First-principles data

Crystal; Space group; System; Theory; Remark; Atomic spin population (Voronoi partitioning) [electrons]
o-hafnia; Pca21, #29; nitrogen-on-oxygen substitution paired with a titanium-on-hafnium substitution, charge 0, spin 1/2, on the O site with 3 Hf at a mean 2.10 Å, about C1 symmetry, nucleus: Ti with 1 N at 1.94 Å and 6 O at 2.03 to 2.28 Å, part of the defect, 1.94 Å from the atom with the most spin; r²SCAN on HSE06 geometries; "this charge is never the stable one; the electron may be partly the host's own"; -0.020
monoclinic zirconium dioxide; -; carbon-on-oxygen substitution paired with a scandium-on-zirconium substitution, charge 0, spin 1/2, on the O site with 3 Zr at a mean 2.09 Å, about C1 symmetry, nucleus: C with 1 O at 1.41 Å, 3 Zr at 2.22 to 2.81 Å and 1 Sc at 2.30 Å, part of the defect and with the most spin; r²SCAN on HSE06 geometries; this charge is never the stable one; 0.631
diamond cubic silicon; Fd-3m, #227; indium on a lattice site paired with nickel at an interstitial site, charge 0, spin 1/2, about Cs symmetry, nucleus: In with 4 Si at 2.48 to 2.68 Å and 1 Ni at 2.53 Å, part of the defect, 2.53 Å from the atom with the most spin; r²SCAN on HSE06 geometries; -; 0.099
4H-silicon carbide; P63mc, #186; beryllium-on-carbon substitution, 4H polytype, charge +3, spin 1/2, on the quasi-cubic site of C, about C1 symmetry, nucleus: Si with 3 C at 1.85 to 1.88 Å, with the most spin; DD-PBE0 on HSE06 geometries; -; 0.227